First-principles data

Compound; Space group; Functional; Remark; Result
Mn(OH)Cl; #186; r²SCAN+rVV10; -; incompressibility 53 GPa
Li8MgGe; R-3m; GGA-PBE; -; cell volume per atom 17.7 A^3/atom
LaBiFe₂O₆; #148; r²SCAN+rVV10; -; "crystal density 7.75 g/cm³; E_hull (compound itself excluded from the hull) 31 meV atom⁻¹; cohesive energy (E_coh) 5.54 eV/atom"
Cs3P7; R32; r²SCAN+rVV10; -; net magnetic moment μ 0.00 μ_B/atom
CrVO4; C2; r²SCAN+U; -; net magnetic moment μ 0.00 μ_B/atom
BeB₂C₂; #115; GGA-PBE; -; "crystal density 2.88 g/cm³; cohesive energy (E_coh) 6.34 eV/atom"
Ce₃MnBi₅; #193; GGA-PBE; -; "maximum atomic magnetic moment μ_max 3.85 μB; saturation magnetic polarisation Js 0.28 T; modulus of the electron spin polarization P(EF) 83 %; energy advantage of parallel spin alignment over the best alternative arrangement 13 meV per magnetic atom"
BaZrF₆; #67; r²SCAN+rVV10; the crystal is unstable; hydrolysis energy (forming HF) 0.73 eV per H₂O